First-principles data

## Ag2CdGeS4 (space group Pna21)
an optimally tuned hybrid (PBE-based) results
tuned fraction of short-range exact exchange: 28.7 %
Wannier spread Ω of the orbital used for tuning: 2.13 Å²

## BiInTe (bismuth indium telluride) (space group Pnma)
an optimally tuned hybrid (PBE-based) results
tuned fraction of short-range exact exchange: 24.8 %
Wannier spread Ω of the orbital used for tuning: 6.04 Å²

## AgCuZnGeTe4 (space group I-4)
an optimally tuned hybrid (PBE-based) results
tuned fraction of short-range exact exchange: 30.3 %
Wannier spread Ω of the orbital used for tuning: 3.14 Å²

## Bi2Ti4O11 (bismuth titanium oxide) (space group C2/c)
an optimally tuned hybrid (PBE-based) results
tuned fraction of short-range exact exchange: 20.3 %
Wannier spread Ω of the orbital used for tuning: 1.18 Å²

## Cu2TiSe3 (copper titanium selenide) (space group C2/m)
an optimally tuned hybrid (PBE-based) results
tuned fraction of short-range exact exchange: 26.5 %
Wannier spread Ω of the orbital used for tuning: 2.55 Å²

## sphalerite ZnTe
an optimally tuned hybrid (PBE-based) results
tuned fraction of short-range exact exchange: 31.1 %
Wannier spread Ω of the orbital used for tuning: 3.74 Å²

## AgAlSeS (space group Cc)
an optimally tuned hybrid (PBE-based) results
tuned fraction of short-range exact exchange: 35.3 %
Wannier spread Ω of the orbital used for tuning: 2.34 Å²

## Lu2Sn2O7 (lutetium tin oxide) (space group Fd-3m)
an optimally tuned hybrid (PBE-based) results
tuned fraction of short-range exact exchange: 26.3 %
Wannier spread Ω of the orbital used for tuning: 1.02 Å²

## BaAg2GeS4 (space group I-42m)
an optimally tuned hybrid (PBE-based) results
tuned fraction of short-range exact exchange: 28.3 %
Wannier spread Ω of the orbital used for tuning: 2.41 Å²

## Zn3TeSe2 (space group Cc)
an optimally tuned hybrid (PBE-based) results
tuned fraction of short-range exact exchange: 35.9 %
Wannier spread Ω of the orbital used for tuning: 3.43 Å²

## Ca2Sn3O8 (space group C2/m)
an optimally tuned hybrid (PBE-based) results
tuned fraction of short-range exact exchange: 26.4 %
Wannier spread Ω of the orbital used for tuning: 0.97 Å²

## Li2InAlTe4 (lithium indium aluminum telluride) (space group I-4)
an optimally tuned hybrid (PBE-based) results
tuned fraction of short-range exact exchange: 37.7 %
Wannier spread Ω of the orbital used for tuning: 2.95 Å²

## Cu2MgGeTe4 (space group I-42m)
an optimally tuned hybrid (PBE-based) results
tuned fraction of short-range exact exchange: 32.2 %
Wannier spread Ω of the orbital used for tuning: 3.04 Å²

## SrCaLaBiO6 (space group Pc)
an optimally tuned hybrid (PBE-based) results
tuned fraction of short-range exact exchange: 21.9 %
Wannier spread Ω of the orbital used for tuning: 1.70 Å²

## Ca3Ga2Ge4O14 (space group C2)
an optimally tuned hybrid (PBE-based) results
tuned fraction of short-range exact exchange: 27.1 %
Wannier spread Ω of the orbital used for tuning: 0.96 Å²

## stannite Cu2ZnSiTe4 (space group I-42m)
an optimally tuned hybrid (PBE-based) results
tuned fraction of short-range exact exchange: 30.6 %
Wannier spread Ω of the orbital used for tuning: 3.23 Å²

## scheelite HfGeO4
an optimally tuned hybrid (PBE-based) results
tuned fraction of short-range exact exchange: 27.3 %
Wannier spread Ω of the orbital used for tuning: 1.02 Å²

## BiVO4 (bismuth vanadium oxide) (space group Pbcn)
an optimally tuned hybrid (PBE-based) results
tuned fraction of short-range exact exchange: 18.6 %
Wannier spread Ω of the orbital used for tuning: 1.10 Å²

## Al2SbP (space group I-42d)
an optimally tuned hybrid (PBE-based) results
tuned fraction of short-range exact exchange: 29.2 %
Wannier spread Ω of the orbital used for tuning: 4.22 Å²

## Sr6P3N (space group P21/c)
an optimally tuned hybrid (PBE-based) results
tuned fraction of short-range exact exchange: 24.3 %
Wannier spread Ω of the orbital used for tuning: 3.36 Å²

## zircon-type ZrSiO4
an optimally tuned hybrid (PBE-based) results
tuned fraction of short-range exact exchange: 30.7 %
Wannier spread Ω of the orbital used for tuning: 1.00 Å²

## Zn3Al2Te6 (zinc aluminum telluride) (space group C2)
an optimally tuned hybrid (PBE-based) results
tuned fraction of short-range exact exchange: 36.0 %
Wannier spread Ω of the orbital used for tuning: 3.36 Å²

## Sr2Cu2ZnO2S2 (space group I4/mmm)
an optimally tuned hybrid (PBE-based) results
tuned fraction of short-range exact exchange: 26.1 %
Wannier spread Ω of the orbital used for tuning: 0.64 Å²

## Rb2PaF7 (rubidium protactinium fluoride) (space group C2/c)
an optimally tuned hybrid (PBE-based) results
tuned fraction of short-range exact exchange: 41.2 %
Wannier spread Ω of the orbital used for tuning: 0.84 Å²